Q: What does DFT (LDA) give for the NiCo (11-20) surface [R-3m] (7.3 Å thick layer) (remark: doubtful)?
A: The near-EF spin polarization is -72.87 %.